The (1 1 0) surface of CuCo4Sc5 in P4/mmm (8.7 Å slab) was studied in r²SCAN, where its avg. NN distance rNN equals 2.598 Å, its film thickness t from the outermost nuclear positions equals 6.678 Å and its shortest interatomic contact equals 2.481 Å. Within PBEsol, the (10-11) surface of SnFe3Ge in R-3m (4.2 Å slab) is found to have an avg. NN distance rNN of 2.435 Å, a film thickness t from the outermost nuclear positions of 3.470 Å and a shortest interatomic contact of 2.336 Å. The (0 1 0) surface of Nb2TaHf3C6 in C2/m (14.4 Å slab) was studied in r²SCAN, where its avg. NN distance rNN equals 2.199 Å, its film thickness t from the outermost nuclear positions equals 12.76 Å and its shortest interatomic contact equals 2.100 Å. Within r²SCAN, the (010) surface of ScTiGe4 in Amm2 (9.3 Å film) is found to have an avg. NN distance rNN of 2.614 Å, a film thickness t from the outermost nuclear positions of 7.814 Å and a shortest interatomic contact of 2.469 Å. A (10-11) thin film of Sn2Mn3 (about 9 Å thick, with lead in place of the outermost tin) was studied in PBEsol (remark: doubtful), where its avg. NN distance rNN equals 2.456 Å, its vertical distance between the top and bottom atoms equals 8.749 Å and its first-neighbor distance from a substitutional site to the film's host atoms equals 2.763 Å. The (1 0 0) surface of Pb5SSe3Te in I4mm (6.5 Å slab) was studied in HSE06, where its avg. NN distance rNN equals 2.761 Å, its film thickness t from the outermost nuclear positions equals 4.634 Å and its shortest interatomic contact equals 2.491 Å. The (0001) surface of InZn3Ag3 in P6_3/m (9.3 Å slab) was studied in r²SCAN, where its avg. NN distance rNN equals 2.737 Å, its film thickness t from the outermost nuclear positions equals 7.639 Å and its shortest interatomic contact equals 2.711 Å. Within r²SCAN, the (1 0 0) surface of Bi2Mg4N in I4/mmm (6.5 Å slab) is found to have an avg. NN distance rNN of 2.403 Å, a film thickness t from the outermost nuclear positions of 4.821 Å and a shortest interatomic contact of 2.131 Å. The (100) surface of MgAg2GeS4 in I-4 (8.5 Å film) was studied in HSE06, where its avg. NN distance rNN equals 2.287 Å, its film thickness t from the outermost nuclear positions equals 8.911 Å and its shortest interatomic contact equals 2.144 Å. Within r²SCAN, the (10-10) surface of Sn4Cu3Au in P-3m1 (10.8 Å slab) is found to have an avg. NN distance rNN of 2.590 Å, a film thickness t from the outermost nuclear positions of 9.392 Å and a shortest interatomic contact of 2.468 Å. Within PBEsol, a (100) thin film of RhFe5 (about 13 Å thick, with nickel in place of the outermost iron) is found to have an avg. NN distance rNN of 2.414 Å, a vertical distance between the top and bottom atoms of 11.28 Å and a first-neighbor distance from a substitutional site to the film's host atoms of 2.339 Å. The (1 0 0) surface of NbK2FrO4 in I-42m (6.5 Å slab) was studied in HSE06, where its avg. NN distance rNN equals 2.170 Å, its film thickness t from the outermost nuclear positions equals 4.882 Å and its shortest interatomic contact equals 1.823 Å. Within r²SCAN, the (1 0 0) surface of CrB-type YGe (6.4 Å slab) is found to have an avg. NN distance rNN of 2.771 Å, a film thickness t from the outermost nuclear positions of 4.361 Å and a shortest interatomic contact of 2.536 Å. Within r²SCAN, the (1 0 0) surface of Ni2MgSi2 in I4/mmm (11.4 Å slab) is found to have an avg. NN distance rNN of 2.355 Å, a film thickness t from the outermost nuclear positions of 9.908 Å and a shortest interatomic contact of 2.213 Å. The (10-11) surface of β-Po (13.1 Å slab) was studied in PBEsol, where its avg. NN distance rNN equals 3.226 Å, its film thickness t from the outermost nuclear positions equals 9.710 Å and its shortest interatomic contact equals 3.181 Å. The (0 1 0) surface of AlAg4Au in Cmmm (18.8 Å slab) was studied in r²SCAN, where its avg. NN distance rNN equals 2.814 Å, its film thickness t from the outermost nuclear positions equals 16.85 Å and its shortest interatomic contact equals 2.797 Å.